DFT results

Crystal & Space group & Case & Method & Remark & Result \\
\hline
Ba$_{2}$TiPbO$_{6}$ & Fm$\bar{3}$m & substitutional Sr on the Ba site, 1-in-6 replacement & PBEsol & - & lattice constant a 8.234 Å; mean distance from the doped site to its 12 nearest neighbours 2.886 Å; change in volume per atom -0.825 % \\
Si$_{12}$C$_{10}$SnGe & Amm2 & - & r²SCAN & - & mean distance from Sn to its 4 nearest neighbours 2.516 Å \\
ScInN$_{2}$(110) surface & P4/mmm & 4.6 Å slab & PBE & - & surface energy 0.85 J/m² \\
AgInSSe(11$\bar{2}$0) surface & R3m & 3.8 Å slab & PBEsol & - & surface energy 0.22 J/m² \\
Lu$_{4}$SeS$_{3}$ & Pm$\bar{3}$m & - & PET-OMAD-S (machine-learned potential) & - & formation energy -1.70 eV per atom \\
InBAsP & Pmn21 & (100) surface, 3.7 Å film & PBEsol & - & mean distance to the nearest neighbour 2.070 Å; distance between the film's outermost nuclei 2.361 Å; shortest distance between two atoms 1.894 Å \\
Pd & - & film with its surfaces parallel to the (10$\bar{1}$0) planes, ≈14-Å-thick layer & PBE & - & work function 5.20 eV \\
chalcopyrite AgGaS$_{2}$(110) surface & - & 8.2 Å slab & PBE & - & electron affinity 4.38 eV \\
GaAlN$_{2}$ & P3m1 & neutral missing N atom (next to 3 Al and 1 Ga), 36-atom supercell & PBE & - & calculated widest gap near the Fermi level 2.474 eV; calculated gap between filled and empty levels 0.077 eV \\
BaSrTiSnO$_{6}$ & I$\bar{4}$ & - & rigid-ion Morse (force field) & doubtful & shear modulus (Hill average) 90.58 GPa; Young's modulus (Hill average) 228.6 GPa; highest zone-centre vibration of the computed cell 832.5 cm⁻¹; Poisson's ratio (Hill average) 0.262; longitudinal speed of sound in a polycrystal 6.733 km/s; transverse speed of sound in a polycrystal 3.825 km/s \\
Ag$_{4}$I$_{3}$Br & Pm$\bar{3}$m & - & vdW-DF2 & - & electron effective mass 0.22 electron masses \\
cubic RuTe$_{2}$ & - & substitutional Sb on the Ru site, 1-in-8 replacement & PET-OMat-S (machine-learned potential) & - & substitution energy 2.06 eV \\